Calculated properties

We ran PET-OMat-S (machine-learned potential) on CaAuZn3 (space group No. 107) and found that its formation energy from the elements is -0.40 eV/atom.

We ran r2SCAN on CdSc4C2S (space group No. 187) (in the MgSc4C2S lattice) and found that its average DOS within approximately ±0.2 eV of the Fermi level is 0.486 states/eV per atom.

We ran LDA on PbSiGe2 (space group C2/m) (+3% uniaxial strain along [010]) (remark: without LO-TO splitting) and found that its highest-frequency Γ mode without LO–TO splitting is 373 cm⁻¹.

When K3NbSe4 (space group No. 217) is calculated with PET-OMat-S (machine-learned potential), the lowest ω_opt(Γ) (< 0 if imaginary) is 51.01 cm⁻¹.